Simulation summary

We ran DFT (r2SCAN) on RuWN [C2/m] and found that its formation energy per atom is 0.0 eV/atom. We ran hybrid DFT (HSE06) on ScIn$_{2}$YN$_{4}$ [Pm] (on the lattice of YIn2GaN4) and found that its average nearest-neighbor distance is 2.101 Å and its average nearest-neighbor distance at the 4-coordinate Sc site is 2.067 Å. We ran DFT (PBEsol) on AlZnAsSe [R3m] and found that its low-frequency dielectric constant is 11. When Sn7Si5C2 [R3m] is calculated with optB88-vdW (remark: doubtful: it includes the strain energy of another functional's geometry), the formation energy per atom is 0.5 eV/atom. When HfTaNi4Si4 [Cmmm] (at 20 GPa) is calculated with DFT (PBEsol), the lowest q = 0 optical phonon frequency ν$_{opt}$ (minus sign if imaginary) is 103.7 cm-1. When RuZrS [F$\bar{4}$3m] is calculated with DFT (PBEsol), the bulk modulus K is 167 GPa. When SnMgO$_{2}$ [I4mm] is calculated with PET-OMat-S+D3(BJ) (machine-learned potential) (remark: without LO-TO splitting), the top zone-centre optical mode is 566 cm-1. We ran hybrid DFT (HSE06) on Y$_{2}$GeSi$_{2}$ [Immm] and found that its formation energy per atom is -0.8 eV/atom. When Cs2AgBiBr6 [Fm-3m] (at 4 GPa) is calculated with HSE03, the computed band gap is 1.8 eV. In experiments on Cs2AgBiBr6 (double perovskite, Fm-3m) at ambient pressure, the band gap is 1.9 eV. We ran DFT (r2SCAN) on Al$_{3}$GaN$_{3}$As [P3m1] (on the lattice of GaAl3N3Sb) and found that its D(E) averaged from about 0.2 eV below to about 0.2 eV above E$_{F}$ is 0.137 states/eV per atom. We ran DFT (LDA) on HfScYMgO$_{6}$ [R3] (-3.6% biaxial strain in the (0001) plane) and found that its E(ε) − E(0) is 35.17 meV per atom and its average in-plane stress (σ$_{xx}$ + σ$_{yy}$)/2 (tensile > 0) is -13.64 GPa. When InGa3P4 [R3m] is calculated with HSEsol+SOC, the computed band gap is 1.8 eV. When SrBi2In2O7 [R32] is calculated with DFT (PBEsol), the lowest q = 0 optical phonon frequency ν$_{opt}$ (minus sign if imaginary) is -98.53 cm-1, the mean high-frequency relative permittivity is 4.022, the n$_{avg}$ (long-wavelength limit, mean over directions) is 2.006 and the optical birefringence (extraordinary minus ordinary) is -0.168. When ordered Cd$_{0.25}$Mg$_{0.75}$S$_{0.5}$Te$_{0.5}$ [Pm] (-0.75% biaxial strain in the (001) plane) is calculated with DFT (r2SCAN), the computed E$_{g}$ (direct) is 1.457 eV. We ran hybrid DFT (HSE06) on CdPb$_{3}$Te$_{4}$ [C2/m] (remark: without LO-TO splitting) and found that its top zone-centre optical mode is 111 cm-1. We ran optB86b-vdW on RhPtGe [F-43m] (remark: without LO-TO splitting) and found that its top zone-centre optical mode is 242 cm-1. When Al$_{6}$NbTi [C2/m] is calculated with DFT (r2SCAN), the electrical resistivity at 300 K is 17 μΩ cm. When HgPdTl$_{2}$F$_{6}$ [C2/m] is calculated with hybrid DFT (HSE06), the computed band gap is 3.0 eV. When NiRu [P4/nmm] is calculated with DFT (PBEsol), the electrical resistivity at 300 K is 10 μΩ cm. When Ni2CuSn [I4/mmm] is calculated with PET-OMat-S (machine-learned potential), the Voigt–Reuss–Hill shear modulus is 45.83 GPa, the isotropic Young's modulus in the Voigt–Reuss–Hill (VRH) scheme is 124.7 GPa, the elastic modulus C$_{11}$ is 209.2 GPa, the elastic modulus C$_{12}$ is 96.38 GPa, the elastic modulus C$_{13}$ is 140.3 GPa and the elastic modulus C$_{33}$ is 171.6 GPa. We ran PET-OMat-S (machine-learned potential) on TlAuScLi [F$\bar{4}$3m] (remark: without LO-TO splitting) and found that its top zone-centre optical mode is 314 cm-1. When ordered Mg$_{0.5}$Cd$_{0.25}$Zn$_{0.25}$S [P$\bar{4}$2m] is calculated with DFT (r2SCAN) (remark: without LO-TO splitting), the top zone-centre optical mode is 348 cm-1. When Zn$_{6}$S$_{2}$Te$_{3}$Se [Cm] is calculated with DFT (r2SCAN), the electron band mass is 0.16 mₑ. When TlCaO$_{6}$I [P312] is calculated with DFT (r2SCAN) (remark: without LO-TO splitting), the top zone-centre optical mode is 692 cm-1. When TaLuO$_{4}$ [Cmc2$_{1}$] is calculated with DFT (PBEsol), the electron band mass is 1.69 mₑ. We ran DFT (PBEsol) on LiKTe [P$\bar{6}$m2] and found that its electron band mass is 0.25 mₑ. We ran hybrid DFT (HSE06) on CuRuTi [I4mm] and found that its computed band gap is 0.0 eV. When ordered Cd$_{0.2}$Zn$_{0.8}$Se$_{0.6}$Te$_{0.4}$ [Imm2] is calculated with PET-OMat-S (machine-learned potential), the Voigt–Reuss–Hill shear modulus is 21.89 GPa, the isotropic Young's modulus in the Voigt–Reuss–Hill (VRH) scheme is 56.87 GPa, the isotropic Poisson ratio (VRH) is 0.299, the polycrystalline longitudinal sound velocity is 3.797 km/s, the transverse elastic wave velocity in the polycrystal is 2.033 km/s and the Θ$_{D}$ (elastic) is 224.9 K. When Al$_{5}$PtNbTi [Pmm2] is calculated with DFT (r2SCAN), the electrical resistivity at 300 K is 26 μΩ cm. We ran DFT (PBEsol) on TiFe$_{3}$Si$_{2}$ [P$\bar{3}$m1] and found that its polycrystalline longitudinal sound velocity is 8.191 km/s, its transverse elastic wave velocity in the polycrystal is 4.779 km/s and its Θ$_{D}$ (elastic) is 713.3 K. When Al$_{3}$B$_{2}$P$_{3}$As$_{2}$ [R3m] is calculated with DFT (r2SCAN), the a-axis lattice constant is 3.671 Å, the lattice parameter c is 45.81 Å, the theoretical density is 3.218 g/cc and the average nearest-neighbor distance is 2.183 Å. When PbSn2ZnSe3S [Cm] is calculated with DFT (r2SCAN), the theoretical density is 5.750 g/cc, the average nearest-neighbor distance is 2.576 Å, the a-axis lattice constant is 16.09 Å, the b lattice parameter is 4.081 Å, the lattice parameter c is 7.139 Å and the β angle of the conventional unit cell is 106.2 °.